Sr2Bi2O2S3 (C2/m); r2SCAN; ΔEf: -1.72 eV per atom
CrB-type vanadium monoboride (Cmcm); r2SCAN, from the optical spectrum; ωp,intra: 4.11 eV
Rb2HgSnTe4 (I-42m); strained cells' levels (r2SCAN, without spin-orbit coupling); electron deformation potential: 1.7 eV
ordered CuIn0.5Al0.5O2 (P-3m1); HSE06; computed band-gap energy: 2.16 eV